r²SCAN gives rhombohedral Ag2 Cd2 Te3 (R-3m) a net spin moment of 0.00 μB per atom.

r²SCAN predicts that rhombohedral O6 Os1 Pb2 Sc1 (R3) has a K0 of 29 GPa.

r²SCAN predicts that tetragonal Cu1 Sr1 Ti1 (P4/nmm) has a volume of 26.2 Å^3/atom.

r2SCAN+rVV10 predicts that trigonal Mn1 S6 Si1 W1 (P3m1) has a volume of 18.2 Å^3/atom.

r²SCAN gives monoclinic Cr1 Si3 (P2/c) a D_calc of 4.01 g/cm³, a signed distance to the hull of all other phases (positive above) of 101 meV per atom, an E_coh of 4.47 eV per atom and a D(EF) of 0.05 per eV per atom.

r2SCAN+U gives Y2CuFeO5 (P31m) a D_calc of 5.06 g/cm³ and a signed distance to the hull of all other phases (positive above) of 27 meV per atom.

r2SCAN+rVV10 gives tetragonal Ga2 Ge1 S1 (I-42d) a volume of 21.8 Å^3/atom.

r2SCAN+rVV10 predicts that monoclinic Cd1 Co2 Nb1 P3 (Pm) has an E_form of -0.41 eV per atom.